r2SCAN meta-GGA run on Zr₃Ge₃Ta₂C₂ (Fmmm) finished: Ge–neighbour distance averaged over the 2 closest atoms = 2.140 Å